First-principles data

| crystal | space group | case | observed | functional | remark | result |
|---|---|---|---|---|---|---|
| Al2Cu | C2/m | (100) surface, 13.4 Å film | - | PET-MAD-S 1.6 (machine-learned potential) | - | surface energy σ 1.06 J/m² |
| orthorhombic ScNbSi2 | #26 | (010) surface, d_slab = 5.2 Å | - | LDA | - | workfunction 3.84 eV |
| ScInGa2Al4P8 | Pm | - | - | rSCAN | doubtful: it includes the strain energy of another functional's geometry | E_form -0.68 eV per atom |
| orthorhombic Hf2ZrTiO8 | #21 | sulfur atom occupying an oxygen lattice site (next to 1 Hf, 1 Ti and 1 Zr), 1/32 substitution | - | SevenNet-0 (machine-learned potential) | - | substitutional energy 3.88 eV |
| quicksilver | - | slab cut parallel to the (001) plane, roughly 8 angstroms thick | - | PBE | - | ionization energy 5.37 eV |
| orthorhombic Pt2GeSi | #31 | (100) surface, d_slab = 7.3 Å | - | PBEsol | - | workfunction 4.82 eV |
| Lu2Pd2In | - | slab cut parallel to the (100) plane, thickness t ≈ 8 Å (ordered-cell indices), Sc substitution at the outermost Lu sites | - | LDA | - | workfunction 3.62 eV |
| monoclinic RhMnS4 | #14 | - | - | vdW-DF-C09 | - | calculated energy gap 0.00 eV |
| Ag | Fm-3m | (001) surface, 8.3 Å film | Ag (Fm-3m): mean surface energy 1.14 J/m² | EAM (force field) | - | surface energy σ 0.70 J/m² |
| α-sodium vanadium trioxide | #15 | (001) surface, d_slab = 8.3 Å | - | PBEsol | - | ionization energy 7.00 eV |
| trigonal Pt3TeSe5 | #157 | - | - | PBE | - | DOS within ~0.4 eV of EF 0.297 states/eV per atom |
| indium monoarsenide | - | slab cut parallel to the (110) plane, roughly 11 angstroms thick | - | PBE | - | electron affinity (EA) 4.27 eV |
| trigonal Mg3SSe2 | #164 | - | - | LDA | doubtful: it includes the strain energy of another functional's geometry | E_form -1.31 eV per atom |
| rhombohedral AsPI6 | #146 | - | - | LDA | - | effective mass of electrons 0.40 m_e |
| trigonal MoVS2Se2 | #156 | tungsten atom occupying a molybdenum lattice site, 1/4 substitution | - | PBE+D3(BJ) | - | a 3.219 angstrom; c-axis lattice parameter 12.13 angstrom; mean dopant-site bond length (CN = 6) 2.465 angstrom; change in cell volume per atom 0.204 % |
| cubic CsKO | #216 | (110) surface, d_slab = 4.7 Å | - | MACE-MPA-0 (machine-learned potential) | - | surface energy σ 0.10 J/m² |